DFT results

According to r²SCAN+U+rVV10, MnHgCl4 (R-3m) (remark: or more) has a hole effective mass in the heaviest direction of 50 mₑ.